Computed values

- Pd4ZnGaP (P4/mmm): DFT-PBEsol frequency of the lowest Γ-point optical mode (negative values denote imaginary frequencies) 71.59 cm^-1
- Pd2AuSn (Fm-3m): MACE-MPA-0 (machine-learned potential) frequency of the lowest Γ-point optical mode (negative values denote imaginary frequencies) 101.3 cm^-1
- Bi2STeI2 (P3m1): DFT (LDA) frequency of the lowest Γ-point optical mode (negative values denote imaginary frequencies) 19.82 cm^-1
- Ca3SrS4 (P4/mmm): DFT-PBEsol frequency of the lowest Γ-point optical mode (negative values denote imaginary frequencies) 72.72 cm^-1, relative permittivity ε_r (electronic contribution, averaged over directions) 5.123, direction-averaged n(0) 2.263, extraordinary minus ordinary refractive index 0.002